Computed values

Compound	Case	Method	Remark	QTAIM charge of the reacting O atom at the transition state [e]	QTAIM charge of the reacting H atom at the transition state [e]	QTAIM charge of the reacting Ta atom at the transition state [e]	QTAIM charge of the reacting N atom at the transition state [e]
amorphous SiO2 with 4.1 OH per nm²	reaction O-H* + Ta(NMe2)5 → O-Ta(NMe2)4* + HNMe2 (Ta(NMe2)5 = pentakis(dimethylamido)tantalum) at a full inhibitor layer of (dimethylamino)trimethylsilane (bound by SiMe3(NMe2) + H* → SiC3H9* + C2H7N; 2.8 per nm²), less one molecule per cell,, 1.45 nm² cell	r2SCAN+rVV10	one patch of a glass that a learned potential made; the slab has a lower form	-1.57	0.51	2.62	-1.20